Computed values

| Compound | Symmetry | System | Theory | Remark | Result |
|---|---|---|---|---|---|
| anatase TiO2 | I41/amd | N on O's site next to Y on Ti's site, charge +1, spin 1/2, about Cs symmetry, nucleus: Ti with 5 O at 1.79 to 2.03 Å and 1 N at 2.13 Å, 2.13 Å from the atom with the most spin | r2SCAN on HSE06 geometries | - | quadrupole coupling constant eQV_zz/h for titanium-47 31.3 MHz; spin density integrated over the atom's Voronoi cell -0.007 electrons |
| antiferrodistortive strontium titanium trioxide | - | $\mathrm{Rh_{Ti}}$ defect, charge 0, spin 1/2, about C1 symmetry, nucleus: Ti with 6 O at 1.87 to 2.04 Å, 3.95 Å from the atom with the most spin | hybrid DFT (HSE06) | not checked against measurements; some of the distortion may be the host's own | quadrupole coupling constant eQV_zz/h for titanium-47 3.51 MHz; EFG asymmetry parameter η 0.32 |
| 4H-carborundum | - | ($\mathrm{Ti_{Si}}$–$\mathrm{S_{C}}$) defect complex, 4H polytype, charge +1, spin 1/2, on the quasi-cubic site of C and the quasi-cubic site of Si, about Cs symmetry, nucleus: Ti with 4 C at 1.97 to 2.40 Å, 1 S at 2.39 Å and 1 Si at 2.64 Å, part of the defect and with the most spin | DD-PBE0 on HSE06 geometries | not checked against measurements; not fully relaxed | quadrupole coupling constant eQV_zz/h for titanium-47 39.6 MHz |
| monoclinic zirconium(IV) oxide | - | ($\mathrm{O_{i}}$–$\mathrm{Ti_{Zr}}$) defect complex, charge -1, spin 1/2, about C1 symmetry, nucleus: Ti with 7 O at 1.84 to 2.61 Å, part of the defect, 3.64 Å from the atom with the most spin | PBEsol on HSE06 geometries | not checked against measurements; this charge is never the stable one; the sign means little, as η is near 1 | quadrupole coupling constant eQV_zz/h for titanium-47 -24.1 MHz |